Calculated properties

Crystal	Functional	Result
gaseous Hf(N(CH3)2)3Cl	ωB97X-D3(BJ)	dipole moment 3.08 D
gaseous MoBr4	PBE0-D3(BJ)	electric dipole moment 0.00 D; HOMO energy -7.07 eV; calculated E$_{LUMO}$ − E$_{HOMO}$ 3.52 eV; zero-point energy 9.1 kJ/mol; standard molar entropy at 298 K 406 J/(mol K)